According to r²SCAN, a fluorine-for-oxygen substitution in beta-Ga2O3 (3-fold O site, two of its bonds to octahedral Ga, q = +1) has an on-site force constant of F (softest direction) of 3.9 eV/Å², an on-site force constant of F (intermediate direction) of 4.4 eV/Å² and an on-site force constant of F (stiffest direction) of 11.8 eV/Å².
At the HSE06 level, an interstitial fluorine atom in ZnO (q = -1) shows an on-site force constant of F (softest direction) of 8.1 eV/Å², an on-site force constant of F (intermediate direction) of 11.8 eV/Å² and an on-site force constant of F (stiffest direction) of 11.8 eV/Å².
According to r²SCAN, an interstitial fluorine atom in BN (#216) (q = +1) has an on-site force constant of F (softest direction) of 5.2 eV/Å², an on-site force constant of F (intermediate direction) of 20.6 eV/Å² and an on-site force constant of F (stiffest direction) of 76.8 eV/Å².
According to HSE06, F on As's site in zinc-blende AlAs (F-43m) (charge +2, F relaxed off the site) has an on-site force constant of F (softest direction) of 2.8 eV/Å², an on-site force constant of F (intermediate direction) of 3.7 eV/Å² and an on-site force constant of F (stiffest direction) of 5.9 eV/Å².
According to r²SCAN, a fluorine-for-carbon substitution in 4H-SiC (#186) (4H host, defect with net charge +3 on the hexagonal carbon lattice site) (remark: rough, as a distortion around the defect is nearly unstable) has an on-site force constant of F (softest direction) of 3.1 eV/Å², an on-site force constant of F (intermediate direction) of 3.4 eV/Å² and an on-site force constant of F (stiffest direction) of 4.5 eV/Å².